First-principles data

Within HSE06, a neutral Bi-on-Pd antisite defect in Bi$_2$Pd in Pa$\bar{3}$ (in the bismuth-rich limit, using a cell of 24 atoms) (remark: doubtful: it includes the strain energy of another functional's geometry) is found to have a formation energy of 0.8 eV.
A neutral Rb interstitial in RbNaAgSb in P21/m (32-atom cell, from the pure elements) was studied in MS-PBEl (remark: doubtful: it includes the strain energy of another functional's geometry), where its formation energy equals 1.7 eV.
Within r²SCAN, a neutral Ga-on-In antisite defect (site 1 of 2) in Ga$_5$In$_2$Sb$_7$ in P1 (relative to the pure elements, supercell of 28 atoms) is found to have a formation energy of 0.0 eV.
A neutral S vacancy (site 2 of 3) in CdZn5S3Se3 in R3 (24-atom cell, from the pure elements) was studied in SG4, where its formation energy equals 3.5 eV.
Within PBEsol, the neutral Mg interstitial in Al$_{16}$Rh$_7$Ti$_6$ in Fm$\bar{3}$m (relative to the pure elements, supercell of 29 atoms) is found to have a formation energy of -0.2 eV.
A neutral vacancy on the Fe sublattice (site 2 of 3) in B$_4$Co$_3$Fe$_4$Ni in Amm2 (relative to the pure elements, supercell of 36 atoms) was studied in r2SCAN+rVV10 (remark: doubtful: it includes the strain energy of another functional's geometry), where its formation energy equals 2.2 eV.
Within LDA, a neutral In-on-Au antisite defect in AuCu$_2$In in I$\bar{4}$m2 (relative to the pure elements, supercell of 36 atoms) (remark: doubtful: it includes the strain energy of another functional's geometry) is found to have a formation energy of 0.6 eV.
A neutral Mg-on-Au antisite defect in AuBaMgZn in R3m (relative to the pure elements, supercell of 32 atoms) was studied in r²SCAN, where its formation energy equals 1.8 eV.
Within rVV10, a neutral Zr self-interstitial in Se$_7$TaTeZr$_3$ in Cm (relative to the pure elements, supercell of 36 atoms) is found to have a formation energy of -1.5 eV.
Within PBEsol, a neutral Pd self-interstitial in PdS$_8$Ti$_4$ in C2/m (relative to the pure elements, supercell of 26 atoms) is found to have a formation energy of -0.2 eV.
A neutral Sb vacancy (site 1 of 4) in Sb8Se3 in C2/m (44-atom cell, Se-rich) was studied in PET-OMat-S (machine-learned potential) (remark: doubtful: it includes the strain energy of another functional's geometry), where its formation energy equals 0.7 eV.
Within HSE06, a neutral vacancy on the N sublattice (site 2 of 7) in In$_2$N$_7$Sc$_2$Y$_3$ in Imm2 (relative to the pure elements, supercell of 28 atoms) (remark: doubtful: it includes the strain energy of another functional's geometry) is found to have a formation energy of 2.5 eV.
Within PET-OMat-S (machine-learned potential), a neutral Rh-on-Co antisite defect (site 1 of 2) in Al$_6$Co$_2$Ni$_3$Rh in Amm2 (relative to the pure elements, supercell of 24 atoms) is found to have a formation energy of -0.8 eV.
Within PET-OMat-S (machine-learned potential), a neutral vacancy on the Se sublattice (site 6 of 8) in Cd$_7$HgSe$_8$ in P3m1 (relative to the pure elements, supercell of 48 atoms) is found to have a formation energy of 2.8 eV.
A neutral vacancy on the P sublattice in AlIn$_3$N$_3$P in P3m1 (relative to the pure elements, supercell of 32 atoms) was studied in r²SCAN, where its formation energy equals -0.3 eV.
A neutral vacancy on the Nb sublattice in CGaNb$_2$ in R$\bar{3}$m (relative to the pure elements, supercell of 28 atoms) was studied in rMS-RPBEl (remark: doubtful: it includes the strain energy of another functional's geometry), where its formation energy equals 2.9 eV.